We ran HSE on CeNF (R-3m) (remark: doubtful) and found that its CBM effective mass is 4.65 m0.

We ran r²SCAN on ordered Sn$_{0.2}$Ge$_{0.8}$Se$_{0.6}$Te$_{0.4}$ (I4mm) (-2% biaxial strain in the (110) plane) (remark: doubtful: the gap is so narrow that the bands may be inverted) and found that its CBM effective mass is 0.14 m0.

When Sr3NiNb2O9 (P-3m1) is calculated with GGA-PBEsol (remark: doubtful), the CBM effective mass is 0.95 m0.

When Te$_2$Se (P6$_3$mc) is calculated with rev-vdW-DF2 (remark: doubtful: the gap is so narrow that the bands may be inverted), the CBM effective mass is 0.08 m0.

We ran r²SCAN on Ga$_3$AlBN$_5$ (R3m) and found that its CBM effective mass is 0.26 m0.

We ran PBEsol+D3 on MgHg$_2$Zn$_3$Te$_6$ (Pmm2) (at 3 GPa) and found that its CBM effective mass is 0.07 m0.

We ran r²SCAN on Cs$_4$CuAuAs$_2$ (C2/m) and found that its CBM effective mass is 0.42 m0.

When ordered Sn$_{0.75}$Ge$_{0.25}$O$_2$ (Pmmm) (+1% biaxial strain in the (010) plane, other dimensions held) is calculated with r²SCAN, the CBM effective mass is 0.20 m0.

We ran MS1 on C2H6S6 (P21/c) and found that its CBM effective mass is 2.72 m0.

When GaSiO$_3$ (P-31m) (+2.25% shear strain between [1-100] and [0001]) is calculated with HLE17, the CBM effective mass is 0.42 m0.

When Cs$_2$PbHgCl$_6$ (Fm-3m) (-3.6% uniaxial strain along [111], other dimensions held) is calculated with HSE (remark: doubtful), the CBM effective mass is 0.28 m0.

We ran r²SCAN on Mg2SbAs3 (Cmc21) and found that its CBM effective mass is 0.39 m0.